Computed values

According to HSE06, the (100) facet of ordered Mg₀.₂Cd₀.₈O (I4̄) (d_slab = 11.8 Å) (remark: doubtful: it includes the strain energy of another functional's geometry) has a surface energy γ of 1.59 J m-2. At the PBEsol+D3(BJ) level, a neutral Na_Al center in AlClH₄Na₂O₄ (P4/nmm) (48-atom simulation cell) shows a calculated maximum bandgap in the neighbourhood of the Fermi energy of 4.219 eV and a calculated E_LUMO − E_HOMO of 0.000 eV.